Simulation summary

Compound	System	Method	Remark	Result
amorphous TiO2 with 4.1×10¹⁴ OH/cm²	reaction O-H* + RuCpEt(CO)2 → O-Ru(C5H5)(CO)2* + C2H6 (RuCpEt(CO)2 = dicarbonyl(cyclopentadienyl)(ethyl)ruthenium), lateral cell area: 1.46 nm²	ωB97M-V//r2SCAN+rVV10	r2SCAN+rVV10 missed its lab check on barriers; one patch of a glass that a learned potential made	activation barrier from the adsorbed state 1.14 eV; energy of the transition state with respect to the separated reactants 0.10 eV
hydrogenated amorphous silicon carbonitride (SiCN:H) with 39% H (modelled as Si36N22C28H54)	reaction Si-N + H2S → Si-SH + H-N of one molecule with one Si-N bond, at one 1.81 Å bond picked as typical, with the attacked Si bonded to 1 H, 1 N and 2 C, and the leaving N to 3 Si at angles of 109° and 123° to the bond	PBE0-D3(BJ) on r2SCAN+rVV10 geometries	barely checked against measurements; the glass is a bond-switching model; probably about 0.2 eV too low, to judge by coupled cluster on molecules	energy barrier relative to the most stable pre-reaction complex at the bond 1.10 eV
pristine TiN(100)	reaction HfCp(NMe2)3 → C11H22HfN3* + H* (by C-H scission, with the H going to the surface's N; HfCp(NMe2)3 = (cyclopentadienyl)tris(dimethylamido)hafnium), lateral cell area: 1.16 nm²	rev-vdW-DF2//r2SCAN+rVV10	r2SCAN+rVV10 missed its lab check on barriers; crowded by its periodic images	activation barrier from the adsorbed state 1.23 eV; energy of the transition state with respect to the separated reactants -0.42 eV
otherwise H-covered GaN(0001), strained by −1.5% in its plane	reaction NH2* + H* → NH3(g) (recombinative desorption) at two neighbouring top atoms (Ga-NH2 and Ga-H), H on three top atoms in four, 1.02 nm² cell	r2SCAN+rVV10	this method missed its lab check on barriers; the surface rearranged as it relaxed	activation energy 1.70 eV; activation energy of the reverse reaction starting from the adsorbed products 0.42 eV; max(Ej − Ei) over all states i and later states j of the reaction path, including the desorbed state 2.94 eV
clean W(110) surface	reaction OctPO3H2 → C8H18O3P* + H* (by O-H scission; OctPO3H2 = octylphosphonic acid), lateral cell area: 1.48 nm²	RPBE//r2SCAN+rVV10	r2SCAN+rVV10 missed its lab check on barriers; crowded by its periodic images	activation barrier from the adsorbed state 0.27 eV; energy of the transition state with respect to the separated reactants 0.15 eV
otherwise H-covered Si(001) with a (2×1) reconstruction	reaction Ge2H6(g) → GeH3* + GeH3* (dissociative adsorption; GeH3 goes to the Ga atom and GeH3 to the Si atom) at the two atoms of one dimer (bare Si and bare Ga), 2.36 nm² slab cell	RPBE//r2SCAN+rVV10	r2SCAN+rVV10 missed its lab check on barriers	activation energy from the adsorbed state 0.57 eV; ETS − E(separated reactants) 0.78 eV; reverse reaction barrier 1.24 eV; energetic span of the reaction path (largest rise from any state to a later one) 0.78 eV
(101)-oriented α-cristobalite SiO2 with 4.9 single surface silanol groups per square nanometer	etch step (*O)3ZrF + HF(g) → (*O)2ZrF2···*OH (HF adding across the Zr-O back bond; Zr in place of the reacting Si atom), periodic slab with a lateral area of 1.63 nm²	HSE06-D3(BJ)//r2SCAN+rVV10 with a ωB97M-V cluster correction	r2SCAN+rVV10 missed its lab check on barriers; a lower adsorbed state, with the proton already passed, may exist; a lower path may exist	activation energy from the adsorbed state 0.47 eV
hydroxylated bixbyite In2O3(111) with 3.4 bridging OH/nm²	reaction O-H* + HfCl4 → O-HfCl3* + HCl (first ligand exchange), 1.78 nm² slab cell	ωB97M-V//r2SCAN+rVV10	r2SCAN+rVV10 missed its lab check on barriers; the saddle may be that of another motion	activation energy from the adsorbed state 1.47 eV; ETS − E(separated reactants) -1.42 eV
Si(100) 2×1 with both atoms of every dimer bearing one Cl	etch step (*Ge)SiCl3 + Cl(g) → *Ge• + SiCl4(g) (Cl• breaking the last Si-Ge back bond, from the Si side; once the site has reacted with 2 Cl2; Ge in place of three of the site's Si neighbours), lateral cell area of 1.18 nm²	HSE06-D3(BJ)//r2SCAN+rVV10 with a ωB97M-V cluster correction	r2SCAN+rVV10 missed its lab check on barriers; a lower path may exist; includes the strain of a crowded layer; semilocal DFT tends to lower or remove radicals' barriers	activation energy from the adsorbed state 0.79 eV
fluorinated bixbyite Y2O3(111), with 3.1 bridging F per nm²	etch step *YF2 + *O + HF(g) + H2O(g) → *YF2-F + *O-H + H2O(g) (HF splitting its H-F bond over YF2 and O, with H2O as the proton's relay), lateral cell area of 1.94 nm²	r2SCAN+rVV10	not checked against measurements; no saddle was found; the barrier from the intact adsorbed state is unknown	activation energy referenced to the starting configuration of the path 0.00 eV; largest cumulative energy rise from any state to a later one on the reaction and desorption pathway 1.15 eV
Mo(110) with 3.6 I per nm² on its terrace	etch step *MoI + *I → MoI2(g) (the Mo is an adatom, and takes I from the terrace), 1.12 nm² cell	RPBE//r2SCAN+rVV10	not checked against measurements; other bonds change too	activation energy 0.26 eV; Ea,rev (from the adsorbed products) 0.25 eV
amorphous Al2O3 with 7.2×10¹⁴ OH/cm²	reaction PH2(tBu) → PH(tBu)* + H* (PH2(tBu) = (tert-butyl)phosphine), lateral cell area: 1.11 nm²	optB88-vdW//r2SCAN+rVV10	r2SCAN+rVV10 missed its lab check on barriers; one patch of a glass that a learned potential made; the slab has a lower form	activation barrier from the adsorbed state 2.48 eV; energy of the transition state with respect to the separated reactants 1.46 eV